First-principles data

Hf$_{2}$V$_{3}$Ni intermetallic (space group #166), lattice fixed to that of Ta$_{2}$V$_{3}$Ni by DFT-HSE06 → density of states within about 0.2 eV of the Fermi level 0.626 states/eV per atom
Al$_{2}$Pd$_{3}$Zn intermetallic (space group #123) by DFT-r2SCAN → density of states within about 0.2 eV of the Fermi level 0.317 states/eV per atom
CoPdNi$_{4}$ intermetallic (space group #156), +2.4% uniaxial strain parallel to [11-20] by DFT (LDA) → density of states within about 0.2 eV of the Fermi level 1.525 states/eV per atom, spin polarisation near the Fermi level -74.04 %, largest spin moment on one atom 1.679 μB
calcium iridium aluminum silicide Ca$_{3}$IrAl$_{3}$Si$_{2}$ (space group #189) by SCAN (remark: doubtful) → density of states within about 0.2 eV of the Fermi level 0.658 states/eV per atom
SrPdAlSi2 (space group I-4m2) by DFT (LDA) → density of states within about 0.2 eV of the Fermi level 0.232 states/eV per atom
MgYZn2Ga (space group I-4m2), on the lattice of MgYZn2Pb by r2SCAN-L → density of states within about 0.2 eV of the Fermi level 0.504 states/eV per atom
SnWS$_{2}$Se$_{2}$ (space group #8) by SCAN+rVV10 → density of states within about 0.2 eV of the Fermi level 0.312 states/eV per atom
MgScCu$_{2}$ intermetallic (space group #225), +2% (111) biaxial strain, out-of-plane dimension fixed by DFT-HSE06 → density of states within about 0.2 eV of the Fermi level 0.588 states/eV per atom, mean Fermi velocity 5.864 10⁵ m/s, energy relative to the unstrained cell 7.535 meV/atom, mean in-plane stress, positive in tension 3.380 GPa
indium vanadium oxide InVO$_{2}$ (space group #166), shear strain of +4.5% between the [0001] and [1-100] directions by DFT-PBEsol → density of states within about 0.2 eV of the Fermi level 0.810 states/eV per atom, mean Fermi velocity 2.064 10⁵ m/s, spin polarisation near the Fermi level 83.16 %, largest spin moment on one atom 1.353 μB, energy relative to the unstrained cell 1.945 meV/atom, shear stress 1.032 GPa
τ-MnAl (space group #123) by HSE03 → density of states within about 0.2 eV of the Fermi level 0.400 states/eV per atom, spin polarisation near the Fermi level -48.27 %, largest spin moment on one atom 3.926 μB; vs experiment: MnAl (τ, P4/mmm): ordered moment = 1.94 μB (for Mn)
Cu3Au-type Pt$_{3}$In by DFT-HSE06 → density of states within about 0.2 eV of the Fermi level 0.594 states/eV per atom, mean Fermi velocity 4.963 10⁵ m/s
BaNi$_{2}$Cu$_{3}$ intermetallic (space group #191) by DFT (LDA) → density of states within about 0.2 eV of the Fermi level 0.422 states/eV per atom